Calculated properties

DFT-r2SCAN run on BaCaAl in No. 107, XPS Al 2p signal, reference: aluminium, in space group 225 finished: binding energy relative to the Fermi level = 71.81 eV, core-electron binding energy shift (ΔCEBE) = -0.89 eV, initial-state CLS = -0.56 eV, final-state contribution to the core-level shift = -0.33 eV
DFT-r2SCAN run on beta-Mn-type Pd₃Ag₂S, XPS Pd 3d signal, reference: palladium, in space group 225 finished: binding energy relative to the Fermi level = 336.18 eV, core-electron binding energy shift (ΔCEBE) = 1.10 eV, initial-state CLS = 0.48 eV, final-state contribution to the core-level shift = 0.62 eV
DFT-HSE06 run on La₂MgNi₂ in No. 127, XPS Mg 2p3/2 signal finished: binding energy relative to the Fermi level = 49.03 eV
DFT-HSE06 run on α-ThSi2-type LaSi2 in I41/amd, Si 2p3/2 core level finished: binding energy relative to the Fermi level = 99.33 eV
DFT-r2SCAN run on Ta2Se3 in P21/m, Ta 4f core level, reference: tantalum, in space group 229 finished: binding energy relative to the Fermi level = 23.07 eV, core-electron binding energy shift (ΔCEBE) = 1.47 eV, initial-state CLS = 1.57 eV, final-state contribution to the core-level shift = -0.09 eV
DFT-r2SCAN run on Zr3As2 in Pnma, Zr 3d core level, reference: zirconium, in space group 194 finished: binding energy relative to the Fermi level = 179.17 eV, core-electron binding energy shift (ΔCEBE) = 0.37 eV, initial-state CLS = 0.37 eV, final-state contribution to the core-level shift = 0.00 eV
DFT-r2SCAN run on TiWN₂ in No. 123, XPS Ti 2p signal, reference: titanium, in space group 194 finished: binding energy relative to the Fermi level = 454.78 eV, core-electron binding energy shift (ΔCEBE) = 0.98 eV, initial-state CLS = 1.17 eV, final-state contribution to the core-level shift = -0.19 eV
DFT-HSE06 run on Sr₅Si₃ in No. 140, XPS Sr 3d5/2 signal finished: binding energy relative to the Fermi level = 132.12 eV